[DFT-LDA] Pt7Cu [Fm-3m]: electronic DOS in a window of about ±0.4 eV centered on the Fermi energy = 1.188 states/eV per atom
[HISS] orthorhombic RuB2, Al_B, on 1 of 16 sublattice sites: electronic DOS in a window of about ±0.4 eV centered on the Fermi energy = 0.132 states/eV per atom